Computed values

GeF2Br + F⁺ + 2e⁻ channel in the electron ionization of gas-phase GeF3Br by B2GP-PLYP-D3(BJ)//ωB97X-D3(BJ) (remark: not checked against measurements) -> thermochemical threshold energy at 0 K 22.54 eV
Mo(PF3)6* → Mo(PF3)5* + PF3* on Si-terminated tetragonal MoSi2(112) by optB88-vdW//rev-vdW-DF2 (remark: this method puts whole depositions too far uphill) -> reaction energy (each species adsorbed separately) -0.24 eV